Within r2SCAN, CsGaTe2 (C2/c) is found to have a formation energy per atom of -0.89 eV/atom. Hf3SiO8 (Immm, #71) was studied in PBEsol, where its formation energy per atom equals -3.33 eV/atom. Within PET-OMat-S (machine-learned potential), Zn2NiRh (Fm-3m, #225) is found to have a formation energy per atom of -0.33 eV/atom. In3Sc2YN6 (P-3m1, #164) was studied in r²SCAN+rVV10, where its formation energy per atom equals -1.08 eV/atom. Within r2SCAN, TaInF6 (R-3, #148) is found to have a formation energy per atom of -3.10 eV/atom. Mo2TiZrSi4 (Pm, #6) was studied in r2SCAN, where its formation energy per atom equals -0.53 eV/atom. Within PET-MAD-S 1.6 (machine-learned potential), Bi2Mg2Sr (P-3m1, #164) is found to have a formation energy per atom of -0.77 eV/atom. monoclinic Ga2S3 was studied in PET-OMAD-S (machine-learned potential), where its formation energy per atom equals -0.69 eV/atom. Experimentally, it has a formation enthalpy of -122.8 kcal/mol (298 K). TiCu2 (Cmcm) was studied in r2SCAN, where its formation energy per atom equals -0.12 eV/atom. Hg2CdMgSeTe3 (Cm, #8) was studied in MACE-MPA-0+D3(BJ) (machine-learned potential), where its formation energy per atom equals -0.36 eV/atom. Within MACE-MPA-0+D3(BJ) (machine-learned potential), Y4Ba3O9 (R-3, #148) is found to have a formation energy per atom of -3.39 eV/atom. Sr2CN2I2 (C2/m) was studied in r2SCAN, where its formation energy per atom equals -1.51 eV/atom.